First-principles data

- SiMe2Cl2 adsorbed on bare anatase TiO2(101), adsorbed as the whole molecule, 0.86 per square nanometre: r²SCAN+rVV10 (remark: at best metastable, as a reacted form is lower in r2SCAN+rVV10) shortest bond length between an Cl atom of the adsorbate and an Ti atom of the surface 2.92 Å, largest adsorption-induced change in Si-Cl bond length 0.025 Å, largest adsorption-induced change in Si-C bond length -0.012 Å
- adsorbed Cl atom on the bare (100) surface of TiC, adsorbate density 0.82 nm^-2: vdW-DF2 shortest bond length between an Cl atom of the adsorbate and an Ti atom of the surface 2.36 Å
- Si2Cl6/TiN(100), clean surface, adsorbed as the whole molecule, 0.86 per square nanometre: rev-vdW-DF2 (remark: partly dissociated, with a bond stretched by over 18%) shortest bond length between an Cl atom of the adsorbate and an Ti atom of the surface 2.44 Å